DFT results

PBEsol run on trigonal PtNiAl3 [P3m1, #156], (11-20) facet, 6.2 Å thick layer finished: WF = 4.7 eV
HISS run on tetragonal FeAlGe [P4/nmm, #129], (001) facet, 10.9 Å thick layer finished: WF = 4.0 eV
PBEsol run on tetragonal Sc2Cu2In [P4/mbm, #127], (100) facet, 14.3 Å thick layer finished: WF = 3.5 eV
r2SCAN+SOC run on tetragonal MgZrAg [P4/nmm, #129], (100) facet, 11.5 Å thick layer finished: WF = 3.4 eV